Calculated properties

Task: estimate the LAK on r²SCAN geometries result for an O atom (neighbours Ga at 1.89 Å (which has 4 O), In at 2.12 Å (3 O), In at 2.15 Å (5 O); 3.39 Å from the defect) at an O vacancy (charge 0; the missing O was bonded to 2 In and 2 Zn; nearest metals In at 1.5 Å, Zn at 2.3 Å, In at 2.3 Å, Zn at 3.3 Å and Ga at 3.4 Å) in amorphous InGaZnO4 of low density (5.24 g/cm³) (remark: such values missed their lab check; a learned potential made the glass).
Answer: ¹⁷O quadrupolar coupling constant C_Q 2.45 MHz and quadrupolar asymmetry parameter η_Q 0.34